crystal & space group & case & functional & remark & result \\
\hline
triclinic Zn$_4$Be$_3$H$_4$Te$_5$ & P1, #1 & - & r²SCAN+rVV10 & - & shear modulus μ 26 GPa; elastic modulus 64 GPa \\
orthorhombic ZnH(OH) & Pna2$_1$, #33 & - & r2SCAN & - & volumetric mass density 3.49 g cm⁻³; atomisation energy per atom 3.03 eV/atom \\
monoclinic MnSn$_3$O$_8$ & P2/c, #13 & neutral O vacancy defect, O-rich conditions & r²SCAN+rVV10 & - & E$_{form}$ 3.62 eV \\
monoclinic Mg$_5$SnV$_{12}$O$_{36}$ & C2/m, #12 & - & r2SCAN & - & net magnetization 0.00 Bohr magnetons per atom \\
orthorhombic BeSiN$_2$ & Pca2$_1$, #29 & - & r2SCAN & - & formation energy -1.36 eV/atom \\
rhombohedral Zr$_{19}$C$_{16}$As$_4$ & R-3m, #166 & (0001)-oriented surface & r2SCAN & - & work function φ 5.41 eV \\
triclinic ordered In$_{0.5}$Ga$_{1.5}$O$_3$ & P-1, #2 & H at an interstitial site & a hydrogen-like model (on r²SCAN's band mass) & a hydrogen-like estimate & donor level below the CBM 0.03 eV; ionisation energy of the defect's deepest level with respect to the closer band edge 0.03 eV \\
monoclinic In$_{15}$RhO$_{24}$ & C2, #5 & - & HSE06 & - & theoretical VBM–CBM gap 1.53 eV \\